atomic Cl adsorbed on Mo(321) precovered with 9.0 Cl per nm², 1.11 nm² cell; rev-vdW-DF2 (remark: this method missed its lab check on clean surfaces; the layer rearranges into a higher form than its reference, and a lower one may exist); adsorption energy (negative if bound) -3.33 eV; change in adsorption energy from the clean surface (positive if weaker) 1.37 eV
AlCl3 adsorbed on the clean In0.5Ga0.5As(110) surface, molecularly adsorbed at 0.69 per nm²; HSE06-D3//r2SCAN+rVV10 (remark: the same calculation in r2SCAN+rVV10 missed its lab check; the alloy is an ordered stand-in; counts from the monomer, though the vapour can be largely dimers); adsorption energy (negative if bound) -2.45 eV
SiCl4 adsorbed on silanol-terminated α-quartz SiO2(0001), 9.7 geminal Si–OH nm⁻², molecularly adsorbed at 0.70 per nm²; r2SCAN+rVV10 (remark: this method missed its lab check); adsorption energy (negative if bound) -0.37 eV
Al(CH3)I2 on the (111) surface of copper; RPBE//rev-vdW-DF2 (remark: the same calculation in rev-vdW-DF2 missed its lab check); adsorption energy (negative if bound) -0.86 eV; formation energy (against Al(s), CH4(g), HI(g) and H2(g)) -2.10 eV
Ni(EtCp)2 adsorbed on Ni-terminated δ-Ni2Si(100) (axes b < a < c) precovered with 22.9 Ni per nm², simulation cell of 1.57 nm² in the surface plane; optB88-vdW//rev-vdW-DF2 (remark: the same calculation in rev-vdW-DF2 missed its lab check on clean surfaces); adsorption energy (negative if bound) -2.51 eV; change in adsorption energy from the clean surface (positive if weaker) -0.41 eV
HfCl4/Si(100)-(2×1)-H (one H bonded to each dimer atom), molecularly adsorbed at 0.85 per nm²; rev-vdW-DF2//r2SCAN+rVV10 (remark: not checked against measurements); adsorption energy (negative if bound) -0.43 eV
NEt3 adsorbed on hydroxylated monoclinic ZrO2(-111), with 4.5 bridging OH per nm², molecularly adsorbed at 0.75 per nm²; ωB97M-V//r2SCAN+rVV10 (remark: not checked against measurements); adsorption energy (negative if bound) -1.10 eV
SnCl4 adsorbed on amorphous HfO2 with 6.7 OH per nm², coverage 0.84 per nm², intact; r2SCAN+rVV10 (remark: not checked against measurements; one small patch, and a learned potential made the glass); adsorption energy (negative if bound) -2.24 eV
H2Se(ads) on surface-fluorinated α-phase Al2O3(0001) with 15.3 bridging F per 100 Å², molecularly adsorbed at 0.73 per nm²; r2SCAN+rVV10 in VASP (remark: not checked against measurements); adsorption energy (negative if bound) -0.15 eV
NH3 adsorbed on the Ru(0001) surface with 1.9 preadsorbed EtCp ligands per nm², simulation cell of 1.59 nm² in the surface plane; r2SCAN+rVV10//rev-vdW-DF2 (remark: the same calculation in rev-vdW-DF2 missed its lab check on clean surfaces); adsorption energy (negative if bound) -0.90 eV
atomic Cl adsorbed on chlorinated rutile TiO2(110), with 2.6 terminal Cl and 2.6 bridging Cl per nm², surface coverage 0.87 /nm²; rev-vdW-DF2//r2SCAN+rVV10 (remark: not checked against measurements; depends on the slab's thickness; a bond of the surface opens); adsorption energy (negative if bound) -1.35 eV; adsorption energy (against half a free Cl2 molecule) 0.06 eV
GaEt3 adsorbed on hydroxylated wurtzite ZnO(0001), with 5.6 bridging OH per nm², coverage 0.92 per nm², intact; r2SCAN+rVV10 (remark: not checked against measurements; the slab has an unscreened polarization field; at best metastable, as a reacted form is lower in r2SCAN+rVV10; a bond of the surface opens); adsorption energy (negative if bound) -1.90 eV